According to r2SCAN, the Σ13 (320)[001] symmetric tilt grain boundary in diamond-cubic Ge has a shortest Ge-Ge distance of 2.40 Å.